Calculated properties

Q: What does PBEsol give for Si3SnO6 (#166)?
A: The K_0 is 106 GPa.

Task: estimate the PBEsol result for TlMgInCl6 (#149).
Answer: K_0 21 GPa

Task: estimate the MACE-MPA-0 (machine-learned potential) result for NiPt3Si8 (#221).
Answer: K_0 146 GPa

Q: What does PBEsol give for ZrIrAgAl (#216)?
A: The K_0 is 174 GPa.

Task: estimate the PBEsol result for SnPb2Si5 (#8).
Answer: K_0 59 GPa

Task: estimate the PET-OMat-S (machine-learned potential) result for Li2CuNi5 (I4/mmm).
Answer: K_0 130 GPa

Task: estimate the PET-MAD-S 1.6+D3(BJ) (machine-learned potential) result for Cs2TeN2 (#166).
Answer: K_0 13 GPa

Task: estimate the PET-OMat-S (machine-learned potential) result for Pt2IrGe (#69).
Answer: K_0 219 GPa